According to HSE06 hybrid DFT, Yb2Zr3O8 (space group C2/m) has a computed VBM–CBM gap of 1.2 eV.

At the r2SCAN+rVV10 level, potassium yttrium carbonate (space group R-3) shows a shear modulus μ of 21 GPa and an elastic modulus of 54 GPa.

At the r2SCAN meta-GGA level, Ni2AuSn4 (space group R-3m) shows an average volume per atom of 20 Å^3/atom.

At the DFT (PBE) level, CsLiPtSe3 (space group C2/m) shows a net magnetization of 0.0 μ_B/atom.

According to r2SCAN+rVV10, TlTmTe2 (space group R-3m) has an average volume per atom of 33 Å^3/atom.

According to r2SCAN+D4, Bi2Ge2PoTe4 (space group R3m) has a formation energy from the elements of -0.1 eV per atom.

According to r2SCAN+rVV10, La6CNI3 (space group C2) has a density ρ of 6.46 g/cm³, a cohesive energy Ec of 4.94 eV per atom and a DOS(EF) of 0.36 per eV per atom.

At the HSE06 hybrid DFT level, Ni2FeSbO6 (space group R3) shows a computed VBM–CBM gap of 3.3 eV.